GGA-PBEsol predicts that HfTi$_2$ZrN$_4$ (space group P3m1) has an enthalpy of formation of -1.79 eV/atom.